Simulation summary

MnPTe3 in C2; DFT-r2SCAN; largest spin moment on one atom 3.340 μB
Cd₂ZnS₃ in #156; DFT-PBEsol; mean electron effective mass 0.13 m_e
BaAl2ZrO6 in R32; DFT-PBEsol; volume 10.8 Å³/atom
Hf2MoN3 in P-3m1, on the lattice of Hf2ZrN3; DFT-PBE; density of states within about 0.2 eV of the Fermi level 0.479 states/eV per atom
InAl₃P₄ in #6; HSE06@PBE; theoretical smallest direct gap 2.478 eV
MgCd₃S₃Se in #160; DFT-PBE; hole mass (harmonic mean over directions) 0.385 m_e
PdNi7 in P2/m, +3% biaxial strain in the (001) plane; MACE-MPA-0 (machine-learned potential); energy relative to the unstrained cell 23.79 meV/atom; mean in-plane stress, positive in tension 10.13 GPa
Ru₄Ge₃Si in #146; SevenNet-0+D3(BJ) (machine-learned potential); formation energy -0.51 eV/atom